Computed values

1. Sc2OsTl intermetallic in P4/mmm: r2SCAN volume 19.7 Å³ per atom